Computed values

Mn3AlC (space group Pm-3m); PBEsol; net magnetic moment μ: 0.75 Bohr magnetons per atom [experiment: saturation moment per atom = 0.756 μB]